A randomly mixed alloy of Cu₂Cd₀.₁₂₅Zn₀.₈₇₅GeS₄ (Pmn2₁) was studied in DFT-r2SCAN, where its average volume per atom equals 18.7 Å³ per atom.
Within DFT-r2SCAN, a randomly mixed alloy of La₃Ir₀.₁₂₅Ta₀.₈₇₅O₇ (Cmcm) (remark: The cell didn't keep the structure that is given, since the atoms of one kind of site moved 0.14 Å together, so its values are those of a distorted form) is found to have an average volume per atom of 15.0 Å³ per atom.
Within r2SCAN+U, Mg₆VO₈ (magnesium vanadium oxide) (Fm-3m) is found to have an average volume per atom of 9.9 Å³ per atom.
Within DFT-r2SCAN, a randomly mixed alloy of ZnₓCu₁₋ₓWO₄ (x = 0.25) (P2/c) (remark: The cell didn't keep the structure that is given, since it was strained by 6%, so its values are those of a distorted form) is found to have an average volume per atom of 11.1 Å³ per atom.
Within DFT-r2SCAN, Mg₅B₃O₉F (Pnma) is found to have an average volume per atom of 9.4 Å³ per atom.
Within DFT-r2SCAN, a randomly mixed alloy of (LaₓBi₁₋ₓ)₂Sn₂O₇ (x = 0.9) (Fd-3m) (remark: The cell didn't keep the structure that is given, since the atoms of one kind of site moved 0.08 Å together, so its values are those of a distorted form) is found to have an average volume per atom of 14.0 Å³ per atom.
A random alloy of Ca2Ga1.5Al0.5O5 (Ima2) was studied in DFT-r2SCAN, where its average volume per atom equals 11.9 Å³ per atom.
Nb2CSe2 (R-3m) was studied in r2SCAN+rVV10, where its average volume per atom equals 17.5 Å³ per atom.